DFT results

[scalar-relativistic r2SCAN] isolated system of one neutral silicon atom and one neutral cobalt atom, lowest electronic state found, relative to the separate atoms (remark: not checked against measurements; r2SCAN's free Co atom has a configuration that isn't the lowest in CCSD(T)): pair potential V(r) at r = 0.8 Å = 150.8 eV, pair potential V(r) at r = 0.9 Å = 87.96 eV, pair potential V(r) at r = 1 Å = 51.86 eV, pair potential V(r) at r = 1.1 Å = 31.20 eV, pair potential V(r) at r = 1.2 Å = 18.68 eV, pair potential V(r) at r = 1.3 Å = 10.88 eV
[scalar-relativistic r2SCAN] isolated system of one neutral zirconium atom and one neutral cesium atom, lowest electronic state found, relative to the separate atoms (remark: not checked against measurements): pair potential V(r) at r = 0.8 Å = 639.3 eV, pair potential V(r) at r = 0.9 Å = 412.5 eV, pair potential V(r) at r = 1 Å = 276.9 eV
[scalar-relativistic Hartree-Fock] isolated system of one neutral iron atom and one neutral selenium atom, lowest electronic state found, relative to the separate atoms (remark: not checked against measurements): pair potential V(r) at r = 0.25 Å = 9209.1 eV, pair potential V(r) at r = 0.3 Å = 6031.8 eV, pair potential V(r) at r = 0.35 Å = 4106.1 eV, pair potential V(r) at r = 0.4 Å = 2775.5 eV, pair potential V(r) at r = 0.45 Å = 1939.8 eV, pair potential V(r) at r = 0.5 Å = 1404.2 eV
[scalar-relativistic CCSD(T)] isolated system of one neutral boron atom and one neutral indium atom, lowest electronic state found, relative to the separate atoms (remark: not checked against measurements): pair potential V(r) at r = 0.9 Å = 69.22 eV, pair potential V(r) at r = 1 Å = 44.79 eV, pair potential V(r) at r = 1.1 Å = 29.55 eV, pair potential V(r) at r = 1.2 Å = 19.55 eV, pair potential V(r) at r = 1.3 Å = 12.70 eV, pair potential V(r) at r = 1.4 Å = 7.988 eV
[scalar-relativistic PBE0] an isolated pair of neutral Ar and Re atoms, lowest electronic state found, relative to the separate atoms (remark: not checked against measurements; lacks spin-orbit coupling, which matters here): pair potential V(r) at r = 1 Å = 141.9 eV, pair potential V(r) at r = 1.1 Å = 92.01 eV, pair potential V(r) at r = 1.2 Å = 60.77 eV, pair potential V(r) at r = 1.3 Å = 40.59 eV, pair potential V(r) at r = 1.4 Å = 27.27 eV, pair potential V(r) at r = 1.5 Å = 18.48 eV
[scalar-relativistic MP2] isolated system of one neutral bromine atom and one neutral silver atom, lowest electronic state found, relative to the separate atoms (remark: not checked against measurements): pair potential V(r) at r = 1.6 Å = 9.089 eV, pair potential V(r) at r = 1.8 Å = 1.416 eV, pair potential V(r) at r = 2 Å = -1.727 eV, pair potential V(r) at r = 2.2 Å = -2.821 eV
[scalar-relativistic PBE0] isolated system of one neutral potassium atom and one neutral arsenic atom, lowest electronic state found, relative to the separate atoms (remark: not checked against measurements): pair potential V(r) at r = 0.2 Å = 11518.7 eV, pair potential V(r) at r = 0.25 Å = 7032.4 eV, pair potential V(r) at r = 0.3 Å = 4556.3 eV, pair potential V(r) at r = 0.35 Å = 3121.0 eV, pair potential V(r) at r = 0.4 Å = 2241.1 eV, pair potential V(r) at r = 0.45 Å = 1641.8 eV
[scalar-relativistic MP2] isolated system of one neutral zinc atom and one neutral bismuth atom, lowest electronic state found, relative to the separate atoms (remark: not checked against measurements; lacks spin-orbit coupling, which matters here): pair potential V(r) at r = 1.1 Å = 131.5 eV, pair potential V(r) at r = 1.2 Å = 83.29 eV, pair potential V(r) at r = 1.3 Å = 53.26 eV, pair potential V(r) at r = 1.4 Å = 34.36 eV, pair potential V(r) at r = 1.5 Å = 22.27 eV, pair potential V(r) at r = 1.6 Å = 14.43 eV